{"compound": "Ni5Al4Ge", "space_group": "P4/mmm, no. 123", "method": "MACE-MPA-0 (machine-learned potential)", "lowest optical phonon at the zone centre (negative if imaginary) [cm⁻¹]": 72.75}
{"compound": "In5PSb4", "space_group": "R3m, no. 160", "method": "PET-OMat-S (machine-learned potential)", "lowest optical phonon at the zone centre (negative if imaginary) [cm⁻¹]": 20.03}
{"compound": "TiPt2Al", "space_group": "Fm-3m, no. 225", "method": "DFT-PBEsol", "lowest optical phonon at the zone centre (negative if imaginary) [cm⁻¹]": -47.07}
{"compound": "Ir3RuCu2", "space_group": "P4mm", "method": "SevenNet-l3i5 (machine-learned potential)", "lowest optical phonon at the zone centre (negative if imaginary) [cm⁻¹]": 64.46}
{"compound": "MgIrLi2", "space_group": "I4/mmm, no. 139", "method": "optB86b-vdW", "lowest optical phonon at the zone centre (negative if imaginary) [cm⁻¹]": 130.4}
{"compound": "SnPb4S3Se2", "space_group": "I4/mmm", "method": "PET-OMat-S (machine-learned potential)", "lowest optical phonon at the zone centre (negative if imaginary) [cm⁻¹]": -93.60}
{"compound": "BaLaTi2C5", "space_group": "P4/mmm, no. 123", "method": "DFT-PBEsol", "lowest optical phonon at the zone centre (negative if imaginary) [cm⁻¹]": 107.7}
{"compound": "BaCaTi2O6", "space_group": "Pmm2", "system": "on the lattice of BaSrTi2O6", "method": "DFT-HSE06", "lowest optical phonon at the zone centre (negative if imaginary) [cm⁻¹]": -63.01}